Calculations on Zn on Al's site next to Zn on Al's site in α-Al2O3 [R-3c] (in its lowest form at each charge) with DFT-r2SCAN (remark: the supercell may bias an open shell's anisotropy; not checked against measurements) yield a lowest diagonal component of the elastic dipole tensor in its principal axes, for charge state -1 and a Fermi level at the valence band edge (positive if it swells the crystal) of 7.4 eV, a middle of the three eigenvalues of the elastic dipole P, charge state q = -1, Fermi level pinned at the VBM, P > 0 for expansion of 17.1 eV and a maximum principal elastic dipole, charge -1, EF − E_VBM = 0 (positive for expansion) of 20.7 eV.